DFT results

Task: estimate the r2SCAN+rVV10 result for RbSn30MoSe32 (P1).
Answer: crystal density 5.96 g/cc, decomposition energy (negative if stable) 34 meV per atom and energy of cohesion 3.56 eV/atom

Task: estimate the DFT-r2SCAN result for BeWN$_{2}$ (beryllium tungsten nitride) (No. 186).
Answer: formation energy per atom -0.9 eV/atom

Q: What does DFT-r2SCAN give for the (10-12) intermetallic SrAl$_{3}$ surface (No. 194)?
A: The WF is 3.0 eV.

Q: What does DFT-r2SCAN give for Ca$_{3}$HfSnO$_{7}$ (calcium hafnium tin oxide) (No. 26)?
A: The crystal density is 5.56 g/cc, the decomposition energy (negative if stable) is 31 meV per atom and the energy of cohesion is 6.07 eV/atom.

Q: What does the study of a defect (r2SCAN, against HSE06's band edges, with one trapped carrier's self-interaction removed) give for the point defect P$_{S}$ in Zn$_{3}$BeAlAsS$_{4}$ (No. 4)?
A: The defect formation enthalpy at mid-gap E$_{F}$ under the growth conditions most favourable to the defect is 0.39 eV.

Task: estimate the DFT-r2SCAN result for the neutral point defect V$_{Si}$ in Fe$_{3}$NiSi$_{4}$ (iron nickel silicide) (No. 146).
Answer: energy to create a vacancy of the most electronegative constituent 1.89 eV and ΔM$_{tot}$ per vacancy 4 Bohr magnetons

Q: What does r2SCAN+U give for Sr2IrVO6 (I4/m)?
A: The crystal density is 7.29 g/cc.

Q: What does RPBE give for the (001) surface plane of CrPt$_{5}$Si (chromium platinum silicide) (No. 123)?
A: The ΔE$_{ads}$(CO) at the RPBE level is -1.02 eV.

Task: estimate the r2SCAN+rVV10 result for anti-NiAs-type rhodium monoboride.
Answer: formation energy per atom -0.4 eV/atom

Task: estimate the DFT-r2SCAN result for the (331) intermetallic PdGaSn surface (No. 216).
Answer: specific surface energy 0.8 J m-2

Q: What does DFT-r2SCAN give for V$_{2}$CH$_{2}$ (No. 12)?
A: The net spin moment is 0.0 μ_B/atom.

Task: estimate the r2SCAN+rVV10 result for TaS (I41md).
Answer: shear modulus μ 107 GPa and elastic modulus 276 GPa